V₂GaC in P6₃/mmc, #194, +2% isotropic strain within the (0001) plane by r²SCAN+D3(BJ)-ATM+SOC → V/N 12 Å³/atom
GeGaBiSe in P3m1, #156, lattice parameters set to GeGaSbSe values by rev-vdW-DF2 → bulk modulus 38 GPa
Au₂MoO₄ in Fd3̄m, #227 by PBEsol+DMFT → highest long-lived on-site d-electron moment in the paramagnetic (PM) phase 0.040 Bohr magnetons, largest instantaneous d-shell magnetic moment 1.574 Bohr magnetons
NiAl3 in P63/mmc by DFT (LDA) → V/N 14 Å³/atom
Mn₃CoRuGe₃ in P6₃22, #182 by MACE-MPA-0 (machine-learned potential) → softest optical mode frequency at q = 0 (negative if unstable) 62.79 cm⁻¹
Ga2B2As3Sb in P3m1, -1% biaxial strain in the (10-10) plane by hybrid DFT (HSE06) → V/N 19 Å³/atom
Ti₃NbCN₃ in Amm2, #38 by DFT (r2SCAN) → D(E) averaged from about 0.2 eV below to about 0.2 eV above E_F 0.344 states/eV per atom, Hill shear modulus 194.7 GPa, E_Hill 478.1 GPa, Poisson's ratio (Voigt–Reuss–Hill average) 0.228, longitudinal wave velocity of the polycrystalline aggregate 9.555 km s⁻¹, isotropic aggregate V_S 5.672 km s⁻¹
In2Ga3Al3As8 in P3m1 by hybrid DFT (HSE06) → V/N 24 Å³/atom
ordered Cu₂Zn₀.₅Hg₀.₅GeSSe₃ in Cm, #8 by DFT (r2SCAN) → formation energy -0.4 eV/atom
LiScTaCoCu₂Al₃ in Pm, #6, -1.6% isotropic strain within the (001) plane by PET-MAD-S 1.6 (machine-learned potential) → strain energy 4.253 meV per atom, mean in-plane normal stress in the tension-positive convention -2.889 GPa
SrMnSn in P4/nmm, at 2 GPa by hybrid DFT (HSE06) → magnetization M 0.0 μB per atom
SnVMoS₆ in P3m1, #156 by TASK → calculated E_g 0.0 eV
V₂Ni₃Pd₃ in Fmmm, #69, lattice parameters set to V₂Pd₃Au₃ values by DFT (r2SCAN) (remark: doubtful) → average nearest-neighbor distance ⟨d_NN⟩ 2.798 Å, average distance from the Ni site to its 12 nearest neighbors 2.822 Å
TiNiCu4Al2 in Pmmm, +1% biaxial strain in the (010) plane by SevenNet-0 (machine-learned potential) (remark: doubtful: it relaxed to a cell whose proportions differ from the given one's by over 8%) → strain energy 1.276 meV per atom, mean in-plane normal stress in the tension-positive convention 1.636 GPa
Cd₂HgS₃ in P3m1, #156 by r²SCAN+D4 → V/N 25 Å³/atom
Cs₂NaYbCl₆ in Fm3̄m, #225, +2.4% isotropic strain within the (001) plane by HSE06+BSE → binding energy of the lowest zero-momentum exciton 1.540 eV, lowest bright exciton energy 5.542 eV, real part of the complex refractive index at 589 nm with excitonic effects 1.801